- AgPbScF$_{6}$ (space group P$\bar{3}$1c): r²SCAN shifted to the HSE06 gap refractive index at long wavelengths 1.61, electronic permittivity 2.58, refractive index at 589 nm 1.62, birefringence at long wavelengths 0.015, birefringence at 589 nm 0.015, Abbe number 49
- KTlSiTe$_{2}$S (space group C2/m): r²SCAN+rVV10 shifted to the HSE06 gap refractive index at long wavelengths 2.58, electronic permittivity 6.65, refractive index at 589 nm 2.94, birefringence at long wavelengths 0.150, birefringence at 589 nm 0.122, onset of direct absorption at 1 per μm 2.25 eV
- Hg$_{2}$TeO$_{3}$ (space group Pma2): r²SCAN+rVV10 shifted to the HSE06 gap refractive index at long wavelengths 2.30, electronic permittivity 5.28, refractive index at 589 nm 2.44, birefringence at long wavelengths 0.081, birefringence at 589 nm 0.108, Abbe number 11
- La$_{3}$Bi$_{5}$O$_{12}$ (space group I$\bar{4}$3m): r²SCAN shifted to the HSE06 gap refractive index at long wavelengths 2.15, electronic permittivity 4.60, refractive index at 589 nm 2.23, Abbe number 19, onset of direct absorption at 1 per μm 3.91 eV, theoretical onset above band gap 0.00 eV
- KGd(BH4)4 (space group P21/c): r²SCAN shifted to the HSE06 gap refractive index at long wavelengths 1.62, electronic permittivity 2.63, refractive index at 589 nm 1.64, birefringence at long wavelengths 0.032, birefringence at 589 nm 0.033, Abbe number 44
- Hg$_{2}$VO$_{3}$(PO$_{4}$) (space group Cm): r²SCAN shifted to the HSE06 gap refractive index at long wavelengths 2.04, electronic permittivity 4.16, refractive index at 589 nm 2.11, birefringence at long wavelengths 0.120, birefringence at 589 nm 0.141, Abbe number 18
- Al$_{2}$Te$_{2}$O$_{7}$ (space group C2/c): r²SCAN shifted to the HSE06 gap refractive index at long wavelengths 1.87, electronic permittivity 3.50, refractive index at 589 nm 1.91, birefringence at long wavelengths 0.246, birefringence at 589 nm 0.275, Abbe number 29
- NaBiVCl$_{6}$ (space group P$\bar{3}$1c): r²SCAN+U+rVV10 shifted to the HSE06 gap refractive index at long wavelengths 1.92, electronic permittivity 3.69, refractive index at 589 nm 1.98, birefringence at long wavelengths 0.064, birefringence at 589 nm 0.073, Abbe number 22
- RbAmCl$_{6}$ (space group C2/m): r²SCAN+rVV10 shifted to the HSE06 gap refractive index at long wavelengths 2.12, electronic permittivity 4.50, refractive index at 589 nm 2.75, birefringence at long wavelengths 0.090, birefringence at 589 nm 0.303, onset of direct absorption at 1 per μm 1.67 eV
- C13H13ClN2O (space group P-1): r²SCAN+rVV10 shifted to the HSE06 gap refractive index at long wavelengths 1.91, electronic permittivity 3.66, refractive index at 589 nm 2.05, birefringence at long wavelengths 0.584, birefringence at 589 nm 0.717, Abbe number 5.5
- Cs$_{2}$Mg$_{2}$SnTe$_{4}$ (space group C2/m): r²SCAN+rVV10 shifted to the HSE06 gap refractive index at long wavelengths 2.59, electronic permittivity 6.72, refractive index at 589 nm 2.97, birefringence at long wavelengths 0.116, birefringence at 589 nm 0.174, onset of direct absorption at 1 per μm 2.35 eV
- SrCaCuO$_{3}$ (space group Imm2): r²SCAN shifted to the HSE06 gap refractive index at long wavelengths 2.12, electronic permittivity 4.49, refractive index at 589 nm 2.26, birefringence at long wavelengths 0.622, birefringence at 589 nm 0.878, onset of direct absorption at 1 per μm 3.53 eV
- Rb3Pm2AcTe6 (space group C2/m): r²SCAN+rVV10 shifted to the HSE06 gap refractive index at long wavelengths 2.42, electronic permittivity 5.86, refractive index at 589 nm 2.70, birefringence at long wavelengths 0.143, birefringence at 589 nm 0.249, onset of direct absorption at 1 per μm 2.73 eV
- leonardsenite (MgAlF$_{5}$·2H$_{2}$O): r²SCAN shifted to the HSE06 gap refractive index at long wavelengths 1.39, electronic permittivity 1.92, refractive index at 589 nm 1.39, birefringence at long wavelengths 0.036, birefringence at 589 nm 0.036, Abbe number 120
- CdBr$_{2}$ (space group R$\bar{3}$m): r²SCAN+rVV10 shifted to the HSE06 gap refractive index at long wavelengths 2.00, electronic permittivity 3.99, refractive index at 589 nm 2.05, birefringence at long wavelengths 0.029, birefringence at 589 nm 0.031, Abbe number 26
- LaCoB$_{3}$O$_{7}$ (space group Cmme): r²SCAN+U shifted to the HSE06 gap refractive index at long wavelengths 1.86, electronic permittivity 3.45, refractive index at 589 nm 1.88, birefringence at long wavelengths 0.019, birefringence at 589 nm 0.020, Abbe number 56